According to a mean-field microkinetic model on r²SCAN+rVV10//rev-vdW-DF2 (worse than guessing on published processes), thermal ALD of CoAl on Al/Co-terminated CoAl(110) from Co(iPr-amd)2, then Al(C2H5)3 (doses: 10 Pa for 2 s then 100 Pa for 10 s, with 5 s purges, iPr-amd: N,N'-diisopropylacetamidinate) (remark: this model missed its lab check; the precursor already loosens a ligand as it lands; the model has no sink for the precursor's carbon, so any that stays limits growth; the precursor may be bound too weakly, as this method favours another spin; the slab's lower magnetic state isn't used; no growth of CoAl, with solid C favoured; that may be false, as this functional puts deposition too far uphill) has a net Al atom uptake per ALD cycle at 100 °C of 0.00 atoms/nm² and a net Co atom uptake per ALD cycle at 100 °C of 0.00 atoms/nm². According to a mean-field microkinetic model on optB88-vdW//rev-vdW-DF2 (worse than guessing on published processes), thermal ALD of TiAl on Al-terminated γ-TiAl(110) from Ti(N(CH3)2)2Cl2, then Al(CH3)2Cl, then H2 (doses: 10 Pa for 2 s then 100 Pa for 10 s then 100 Pa for 10 s, with 5 s purges) (remark: this model missed its lab check; growth from the precursor alone may be false; the model has no sink for the precursor's carbon, so any that stays limits growth; saturation is unsure, as dense layers rebuild the surface; no growth of TiAl, with solid TiC favoured; that may be false, as this functional puts deposition too far uphill; not yet steady) has a net Al atom uptake per ALD cycle at 100 °C of 0.00 atoms/nm², a net Ti atom uptake per ALD cycle at 100 °C of 0.00 atoms/nm², a net Al atom uptake per ALD cycle at 300 °C of 0.00 atoms/nm² and a net Ti atom uptake per ALD cycle at 300 °C of 0.00 atoms/nm².